{"compound": "near-interfacial V_O in an amorphous Al2O3/InGaZn4O7 bilayer, both layers amorphous", "system": "1.4 Å into the amorphous InGaZn4O7 from interface 2, at a site bonded to 2 In + 2 Zn", "method": "hybrid DFT (HSE06)", "remark": "one site in one model; shallow levels aren't counted; a lower structure may be missing", "stable charge state at the a-InGaZn4O7 VBM [e]": 2, "equilibrium charge state at EF = EC in a-InGaZn4O7 [e]": 0.00}
{"compound": "near-interfacial V_O defect with one N atom added, a-HfO2 on a-InGaZn4O7", "system": "6.7 Å into the amorphous InGaZn4O7 from interface 1", "method": "TASK", "remark": "one site in one model; shallow levels aren't counted; includes a wider rearrangement of the stack", "stable charge state at the a-InGaZn4O7 VBM [e]": 3, "equilibrium charge state at EF = EC in a-InGaZn4O7 [e]": -1}